First-principles data

crystal  symmetry  system  theory  remark  result
Zr-substituted 2H-MoS2 (P63/mmc, 12.5% of the Mo sublattice, 2.3×10²¹ dopants/cm³)  -  ordered uncharged dopants in a bulk layered crystal, r2SCAN+rVV10-optimized lattice of the undoped material, spin-orbit effects ignored  TASK on r2SCAN+rVV10 geometries  the same calculation in HSE06 missed its lab check; the band edge that is followed isn't the host's outermost in this method  computed ΔEg on doping (host-like band edges) -0.262 eV
SiHI2 adsorbed on Si-terminated MnP-type RhSi(011) (axes b < a < c) precovered with 10.1 F per nm²  -  1.58 nm² cell  RPBE//rev-vdW-DF2  the same calculation in rev-vdW-DF2 missed its lab check on clean surfaces; the surface itself rearranges; the layer rearranges into a lower form than its reference; the layer has a lower arrangement that the search missed; may include a further rebuilding of the surface  formation energy taking HI(g), SiH4(g) and H2(g) as reference states -1.69 eV
zinc-blende InP  F-43m  Cd on In's site next to a vacancy of P, in its lowest form at each charge  DFT-HSE06  -  (+2/0) thermodynamic transition level above the valence band edge 0.50 eV; pressure derivative of the (+2/0) level position above the valence-band maximum -105 meV/GPa; d[EC − ε(+2/0)]/dP 194 meV/GPa
uncovered NiAl(110) substrate  -  recoil ejection of Ni from the surface, surface-normal outward recoil, Er = 6.227 eV, Ni with 4 Ni-Ni / 6 Ni-Al bonds to the surface, 0.17 Å below the topmost atom, lateral cell 0.92 nm², 0 K, one trajectory  r2SCAN molecular dynamics  -  elevation of Ni relative to its starting height at an elapsed time of 13.19 fs 0.58 angstrom; elevation of Ni relative to its starting height at an elapsed time of 24.08 fs 1.03 angstrom; elevation of Ni relative to its starting height at an elapsed time of 38.38 fs 1.56 angstrom; elevation of Ni relative to its starting height at an elapsed time of 51.74 fs 2.01 angstrom; elevation of Ni relative to its starting height at an elapsed time of 71.09 fs 2.54 angstrom; elevation of Ni relative to its starting height at an elapsed time of 94.34 fs 3.01 angstrom
an extra Be atom in porous organosilicate glass (SiCOH) with two methyl groups to three Si  -  charge 0, mean over cells  HSE06 on r2SCAN geometries  not checked against measurements; the glass is a bond-switching model; a saddle is unconfirmed; a lower path may be missing  Em (10 Å, from lowest-energy site) 2.91 eV
amorphous oxide of Ga and Zn in the atomic ratio 5:1  -  O atom (bonded to 2 Ga and 1 Zn; 2.61 Å from the defect) at interstitial H (charge -1; as H on metal; nearest metals Ga at 1.5 Å, Zn at 2.1 Å, Ga at 2.5 Å, Ga at 2.8 Å and Ga at 2.9 Å)  LAK on r2SCAN geometries  such values missed their lab check; a learned potential made the glass; usually not the lowest form at this charge  ¹⁷O C_Q 5.55 MHz
alpha-cristobalite SiO2 (101) surface, single silanol coverage 4.9 /nm²  -  reaction O-Ni(acac)* + H2S → O-Ni(SH)* + Hacac (co-reactant's ligand exchange; following O-H* + Ni(acac)2 → O-Ni(acac)* + Hacac; the grafted Ni is bonded to one O and one OH of the surface), surface cell area 1.63 nm²  r2SCAN+rVV10  not checked against measurements  adsorption energy prior to reaction, negative for binding -0.58 eV; reaction energy ΔE, separated reactants → separated products 0.83 eV; reaction energy from separated reactants to separated products, best site found 0.76 eV; ΔE_rxn from the separated reactants to the adsorbed products, prior to desorption -0.26 eV; desorption energy of the gaseous product 1.09 eV
Pt2Si  I4/mmm  freestanding 1.43-nm-thick (112)-oriented thin film, 7-layer slab at 300 K, current in the [11-1] direction, from site projections within atomic spheres  DFT-r2SCAN  -  G_layer/G_total (ballistic, layer 1 from the top, Pt/Si) 16.7 %; G_layer/G_total (ballistic, layer 2 from the top, Pt/Si) 13.6 %; G_layer/G_total (ballistic, layer 3 from the top, Pt/Si) 13.6 %; G_layer/G_total (ballistic, layer 4 from the top, Pt/Si) 12.3 %
IrO2  P4_2/mnm  B_i migration, in the (001) plane, where transport is slowest  PBEsol + harmonic transition-state theory on rescaled r2SCAN geometries and vibrations  not checked against measurements; most of the impurity would be trapped at vacancies, so a measured diffusivity would be lower  common logarithm of the diffusion constant in m² s⁻¹ at 100 °C -43.4; common logarithm of the diffusion constant in m² s⁻¹ at 400 °C -26.7; common logarithm of the diffusion constant in m² s⁻¹ at 800 °C -18.9; activation energy for diffusion from the Arrhenius slope at 400 °C 2.78 eV; base-10 logarithm of the Arrhenius prefactor for diffusion in m²/s at 400 °C -5.9
MgZn7Se8  F-43m  C_Se, site 16e of an ordered alloy, neighbours 3×Zn and 1×Mg, ⟨d⟩ = 2.47 Å  r2SCAN with HSE06 band edges  a charge may not be stable; a further charge may be stable  max. stable charge state q 2 e
acetylacetonate loss Ir(acac)(CO)2* → Ir(CO)2* + acac* over Ir(211) carrying a preadsorbed O layer of 7.7 per nm²  -  1.82 nm² cell, acac: acetylacetonate  rev-vdW-DF2  this method missed its lab check on clean surfaces' barriers; an adsorbed state may be short-lived; it may split as it lands  activation barrier relative to the adsorbed reactant 0.74 eV
adsorbed W monomer on Ag(111) stretched biaxially by 3%  -  -  RPBE  the same calculation in r2SCAN+rVV10 missed its lab check on metal adatoms  Ead, free-atom reference (negative for exothermic adsorption) -1.915 eV
zinc-blende GaSb  F-43m  vacancy of Sb, net spin 1 μB at charge 0 and 0 μB at charge -1  HISS  one charge is never the lowest (negative U); the same atoms are lower as another defect; this method missed its lab check  (0/-1) thermodynamic transition level above the valence band edge 0.64 eV; (0/-1) thermodynamic transition level below the conduction band edge 0.44 eV
reaction Ru(hfac)2(CO)2* + O* → Ru(CF3C(O)CC(CF3)O)(hfac)(CO)2* + OH* on Ru(0001) precovered with 5.0 O per nm²  -  1.59 nm² cell, hfac: hexafluoroacetylacetonate  rev-vdW-DF2  this method missed its lab check on clean surfaces' barriers  ETS − EIS, with the reactants adsorbed separately as the initial state 1.98 eV
amorphous Ga-Zn oxide (Ga:Zn = 1:1)  -  Zn atom (bonded to 4 O; 2.58 Å from the defect) at interstitial H (charge -1; as a hydroxyl; nearest metals Ga at 2.3 Å, Zn at 2.4 Å, Zn at 2.6 Å, Zn at 2.7 Å and Zn at 2.9 Å)  DFT-r2SCAN  not checked against measurements; a learned potential made the glass; metals trap two of the electrons; without the cell's charged background, about 0.2 eV higher per unit of positive charge; with the core hole its sign may differ  initial-state Zn 1s core-level shift (CLS) from the mean Zn binding energy in the defect-free film -0.15 eV; initial-state chemical shift of the Zn 1s XPS binding energy from the same atom's defect-free value -0.07 eV
amorphous oxide of In and Ga in the atomic ratio 1:2  -  O atom (bonded to 2 In and 1 Ga; 3.12 Å from the defect) at an O vacancy (charge 0; the missing O was bonded to 1 In and 2 Ga; nearest metals Ga at 1.5 Å, In at 1.9 Å, Ga at 2.4 Å, In at 3.2 Å and Ga at 3.6 Å)  DFT-r2SCAN  such values missed their lab check; a learned potential made the glass  ¹⁷O C_Q 5.06 MHz; electric field gradient asymmetry parameter 0.76
RP Ba4Ti3O10  -  stress-free, space group Fmm2  r2SCAN+rVV10  not checked against measurements  average bond length dav of Ba 2.808 angstrom; minimum first-shell bond length R_min of Ba 2.732 angstrom; effective number of neighbours coordinating barium 10.4; largest Ba displacement magnitude u_max from ideal positions 0.09 angstrom; average bond length dav of Ti 1.967 angstrom; minimum first-shell bond length R_min of Ti 1.872 angstrom
β-Ga2O3  C2/m  S on O's site next to a vacancy of O, on the O site with 3 Ga neighbours at a mean 1.91 Å and the O site with 3 Ga neighbours at a mean 1.91 Å, net spin 1 μB at charge +1 and 0 μB at charge 0, in a metastable form at charge 0  HISS + one-dimensional multiphonon theory with HSE06 coupling  one charge is never the lowest (negative U); one vibration describes it poorly; the host also self-traps holes; such values missed their lab check badly, and real capture can be far faster  σp (direct multiphonon, 300 K, q = 0) 6.3e-22 cm²
substitutional In at the Ti site 0.2 Å below the Si/Ti-terminated Ti5Si3(0001) surface  -  -  rev-vdW-DF2  -  h_In above the clean-surface top atomic plane 0.10 angstrom; off-centre displacement of the indium atom 0.36 angstrom; shortest In–Si distance 2.74 angstrom; shortest In–Ti distance 2.94 angstrom; In Bader charge -0.12 e; maximum host-atom displacement Δr_max 0.31 angstrom
gaseous Si(nPr)  -  name: propylsilicon  binary-encounter-Bethe (BEB) theory on G0W0 levels//ωB97X-D3(BJ)  this method missed its lab check  maximum total EI cross section 13.2 Å²
first transition state (TS1) for HF2⁻ attack on Ti(OH)3-OTi(OH)3 (a cluster representing TiO2) leading to Ti–O bond rupture in water  -  2 further explicit waters, etchant at 1 mol/L, a path on which the metal first binds the new group; at this point: Ti-F forms and H transfer  B3LYP-D4/C-PCM  -  distance between the central Ti and the leaving O 1.819 angstrom; modulus of the imaginary frequency ωi 92 cm^-1; interatomic distance r(Ti-F) for the developing bond 2.686 angstrom; bond angle between the attacking and departing groups 78 deg
additional tantalum atom in the amorphous Al2O3 matrix  -  defect charge +4, EF at mid-gap, mean over cells (lowest-energy site in each)  PBEsol on r2SCAN geometries  not checked against measurements; a learned potential made the glass  heat of solution relative to bulk Ta 1.44 eV; solution energy (atomic Ta reference) -7.50 eV
hydroxylated monoclinic HfO2(001), with 7.6 bridging OH per nm²  -  surface Hf atom (bonded to 6 O, and to Cl of the adsorbate; 1.1 Å below the adsorbate-free surface's top heavy atom; one of 2 alike) beside reacted AlCl3 (split into AlCl2 (on Hf and O) and Cl (on Hf)), coverage 0.95 per nm²  HSE06 ΔSCF on r2SCAN+rVV10 geometries  its lab check passed, but had no case like this; other products may be lower; less sure for a transition metal in a compound  EB(Hf 4f7/2) − EB(substrate Hf 4f7/2) -0.04 eV
surface reaction SiClI2_ads → SiClI_ads + I_ads on CoSi2(110), Co/Si termination  -  -  optB88-vdW//rev-vdW-DF2  not checked against measurements  reaction energy with each species adsorbed separately -0.19 eV